Formula; Symmetry; Case; Functional; Remark; Result; experimental value
MgYAl4; P-3m1; -; HSE06; -; density of states within about 0.4 eV of the Fermi energy 0.387 states/eV per atom; -
TiTa3Nb2C3; P3m1; neutral Nb-on-Ta antisite (site 3 of 3), 36-atom cell, from the pure elements; PET-OMAD-S (machine-learned potential); -; defect formation enthalpy ΔH_f 0.2 eV; -
TaW2CrN4; P1, triclinic; point defect v_W⁰ (site 2 of 2), 32-atom cell, μ_i = μ_i(pure element); MACE-MPA-0 (machine-learned potential); -; defect formation enthalpy ΔH_f 0.8 eV; -
Y6Al2C (111); Fm-3m, cubic; 22.1 Å thick; r²SCAN; -; density of states within about 0.2 eV of the Fermi energy 0.651 states/eV per atom; -
orthorhombic GdMnO3 (001); -; 10.6 Å thick; HSE06; not the ground state; CBM depth below vacuum 3.6 eV; -
Ti5In3; P63/mcm, hexagonal; point defect Ga_In, substituted fraction x = 1/12; r²SCAN+D3(BJ)-ATM; -; density of states within about 0.4 eV of the Fermi energy 1.059 states/eV per atom; -
MgZn2N2; P-3m1, trigonal; -; HSE06; -; "cell parameter a 3.321 Å; lattice parameter c 5.718 Å; volumetric mass density 5.567 g/cm3; mean distance to the closest neighbouring atom 2.084 Å; closest atom–atom distance 2.020 Å"; -
LaIrAl6; P4/mmm; Ge substituting for Al (9-fold site), 1 in 24; HSE06; -; ΔE_sub 0.5 eV; -
Ir3CoSi2; Pmc21, orthorhombic; -; r²SCAN; -; total magnetic moment per atom 0.2 μ_B/atom; -
ordered NbW0.5Mo0.5Se4; P1, triclinic; point defect v_Nb⁰ (site 1 of 2), periodic cell with 24 atoms; rVV10; -; density of states within about 0.4 eV of the Fermi energy 0.493 states/eV per atom; -
Zr2ZnN; R-3m, rhombohedral; -; AM05; -; density of states within about 0.4 eV of the Fermi energy 0.504 states/eV per atom; -
FePt; C2/m, monoclinic; -; PBEsol; -; "density of states within about 0.2 eV of the Fermi energy 0.796 states/eV per atom; average Fermi velocity 3.453 10⁵ m/s; DOS spin polarization near E_F -42.57 %; largest single-site spin moment (m_max) 2.823 μB"; FePt (CuAuI type, P4/mmm): ordered moment = 2.8 μB (for Fe, 300 K, atomically ordered)
ordered Mg0.25Zn0.75Se0.75Te0.25; R3m, rhombohedral; -; PBEsol; -; "hole effective mass m_h* harmonically averaged over directions 0.257 m0; G_H 21.65 GPa; polycrystalline Young's modulus (Hill) 57.43 GPa; elastic stiffness coefficient c11 91.51 GPa; elastic stiffness coefficient c12 39.34 GPa"; -
Mg6CrS8; Fm-3m, cubic; point defect O_i⁰, 30-atom cell, μ_i = μ_i(pure element); HSE06; doubtful: it includes the strain energy of another functional's geometry; defect formation enthalpy ΔH_f -0.9 eV; -
Ca2SnO4; Pbam, orthorhombic; point defect Be_Sn, substituted fraction x = 1/4; r²SCAN; -; "total magnetization of the cell 2 μB; largest single-site spin moment (m_max) 0.587 μB"; -
Cu3Au-type PtNi3; -; point defect Mn_Ni, substituted fraction x = 1/24; PBEsol; -; "density of states within about 0.4 eV of the Fermi energy 1.510 states/eV per atom; DOS spin polarization near E_F -40.61 %; total magnetization of the cell 20.24 μB; largest single-site spin moment (m_max) 3.107 μB"; -